[PBE0-D3(BJ)/SMD//B3LYP-D4] aqueous cleavage of the Si-O bond of Si(OH)3-OC(O)CH3 (a cluster model of deposited SiO2) by F⁻, 3 additional explicit water molecules, 1 M etchant, associative mechanism (remark: this method missed its lab check): Gibbs energy of the reactant complex relative to the separated reactants (25 °C) = 1.8 kJ/mol, Gibbs energy of the first transition state relative to the separated reactants (Si-F forms, 25 °C) = 32.2 kJ/mol, Gibbs energy of the intermediate relative to the separated reactants (adduct, 25 °C) = -7.7 kJ/mol, Gibbs energy of the second transition state relative to the separated reactants (Si-O breaks, 25 °C) = -3.5 kJ/mol, Gibbs energy of the product complex relative to the separated reactants (25 °C) = -30.1 kJ/mol
[LC-ωPBE-D3(BJ)/SMD//B3LYP-D4] the aqueous cleavage of the Ge-H bond of GeH(SiH3)2-H (a cluster model of SiGe) by water (helped by NH3), 3 further explicit waters, etchant at 1 mol/L, direct path with no adduct (remark: this method missed its lab check): Gibbs energy of the reactant complex relative to the separated reactants (25 °C) = 27.5 kJ/mol, Gibbs energy of the transition state relative to the separated reactants (Ge-O forms, Ge-H breaks and H transfer, 25 °C) = 144.9 kJ/mol, Gibbs energy of the product complex relative to the separated reactants (25 °C) = 33.7 kJ/mol
[PBE0-D3(BJ)/SMD//B3LYP-D4] H3O⁺-assisted cleavage of the Si–O bond by H3PO4 in water for the Si(OSiH3)(OH)2-OH cluster model of SiO2, 3 more waters included explicitly, 1 mol dm⁻³ etchant with its components already associated, proceeds associatively (remark: this method missed its lab check): Gibbs energy of the reactant complex relative to the separated reactants (25 °C) = 18.1 kJ/mol, Gibbs energy of the first transition state relative to the separated reactants (Si-O forms and 2 H transfers, 25 °C) = 68.3 kJ/mol, Gibbs energy of the first intermediate relative to the separated reactants (adduct, 25 °C) = 46.1 kJ/mol, Gibbs energy of the second intermediate relative to the separated reactants (adduct, 25 °C) = 47.7 kJ/mol, Gibbs energy of the second transition state relative to the separated reactants (Si-O breaks, 25 °C) = 55.7 kJ/mol, Gibbs energy of the product complex relative to the separated reactants (25 °C) = 18.7 kJ/mol
[ωB97M-V/C-PCM//B3LYP-D4] aqueous cleavage of the Si-O bond of Si(OH)3-OPO(OH)2 (a cluster model of phosphosilicate glass) by two HF, 3 more waters included explicitly, 1 mol dm⁻³ etchant with its components already associated, proceeds associatively (remark: this method missed its lab check): Gibbs energy of the reactant complex relative to the separated reactants (25 °C) = -2.7 kJ/mol, Gibbs energy of the first transition state relative to the separated reactants (Si-F forms and H transfer, 25 °C) = 34.5 kJ/mol, Gibbs energy of the intermediate relative to the separated reactants (adduct, 25 °C) = -13.3 kJ/mol, Gibbs energy of the second transition state relative to the separated reactants (Si-O breaks, 25 °C) = 12.0 kJ/mol, Gibbs energy of the product complex relative to the separated reactants (25 °C) = -24.6 kJ/mol